First-principles data

Calculations on Zr5Cd2C3 (R-3m, #166) with DFT-HSE06 yield a mean density of states in a window of roughly ±0.2 eV centred on E_F of 0.329 states/eV per atom.

With DFT-PBEsol, we obtain for ScGaCl6 (C2, #5) a hole effective mass m_h* harmonically averaged over directions of 1.775 mₑ.

Calculations on YOI (R-3m, #166) with r²SCAN+rVV10 yield an average volume per atom of 23 Å³ per atom.

With DFT-PBE, we obtain for Sc3Rh4CoC2 (P4/mbm, #127) an a-axis length of 9.312 Å and a lattice parameter c of 3.079 Å.

With DFT-HSE06, we obtain for Cu4Sn (R-3m, #166) an average volume per atom of 15 Å³ per atom.

Calculations on NaBa2O6Br (Fm-3m) with DFT (LDA) yield a shear modulus (VRH average) of 65.23 GPa, a modulus of elasticity (Hill average) of 162.0 GPa, an elastic constant C11 of 192.2 GPa, an elastic constant C12 of 60.44 GPa and an elastic constant C44 of 64.82 GPa.

With PBEsol+DMFT, we obtain for D022 VPt3 a largest long-lived d-shell local moment in the paramagnetic state of 0.654 μB, an instantaneous d-shell moment (maximum over sites) of 1.975 μB and a m*/m_band of 1.402.

With rSCAN, we obtain for Ba4MgO5 (I4/m, #87) (remark: doubtful) a hole effective mass m_h* harmonically averaged over directions of 1.006 mₑ.

Calculations on CoAg4Cu3 (Pm, #6) with EAM (force field) yield a shear modulus (VRH average) of 32.62 GPa, a modulus of elasticity (Hill average) of 89.75 GPa, an isotropic Poisson ratio (VRH) of 0.376, a speed of sound (longitudinal, polycrystalline) of 4.134 km/s, an aggregate shear-wave velocity V_S of 1.844 km/s and a Debye temperature Θ_D from the average sound velocity of 252.7 K.

With TASK, we obtain for CAuClSe (Cmcm, #63) (biaxial ε_∥ = -1.5%, (010) plane) a hole effective mass m_h* harmonically averaged over directions of 1.307 mₑ.

Calculations on MoCo4Pt (F-43m, #216) (biaxial ε_∥ = +2%, (001) plane) with DFT-PBEsol yield a ρ of 12.30 g/cm^3, a mean nearest-neighbor separation of 2.435 Å, a minimum first-shell distance around Mo of 2.676 Å, a d_max from Mo to its first coordination shell of 2.849 Å and a strain perpendicular to the (001) plane of -1.543 %.

With DFT-r2SCAN, we obtain for Tl2MnSnTe4 (I-42m) (-2% biaxial strain in the (001) plane) a largest local spin magnetic moment μ_spin of 4.370 μB, a strain-induced change in total energy of 3.980 meV atom⁻¹ and an avg. in-plane stress (+ = tension) of -0.943 GPa.

With SevenNet-0 (machine-learned potential), we obtain for Lu2TaNbO8 (P2, #3) (remark: doubtful: it relaxed to a cell whose proportions differ from the given one's by over 8%) a shear modulus (VRH average) of 50.61 GPa, a modulus of elasticity (Hill average) of 132.5 GPa, an isotropic Poisson ratio (VRH) of 0.309, a speed of sound (longitudinal, polycrystalline) of 4.716 km/s, an aggregate shear-wave velocity V_S of 2.479 km/s and a Debye temperature Θ_D from the average sound velocity of 354.4 K.

With DFT-r2SCAN, we obtain for MgZn4O5 (Immm) (+2% biaxial strain in the (001) plane) a strain-induced change in total energy of 8.094 meV atom⁻¹ and an avg. in-plane stress (+ = tension) of 6.589 GPa.

With EV93, we obtain for Fr8Pd4SbAs3 (Imm2, #44) a mean density of states in a window of roughly ±0.4 eV centred on E_F of 0.579 states/eV per atom.

Calculations on Ga3Al5N7P (P3m1, #156) with DFT-r2SCAN yield an average volume per atom of 12 Å³ per atom.